[r²SCAN with independent particles and r²SCAN's gap, where absorption reaches 1 per μm] ilmenite-type TiSnO3 (R-3) (remark: by direct transitions alone, 0.43 eV above the indirect gap): E(α = 1 μm⁻¹) = 1.93 eV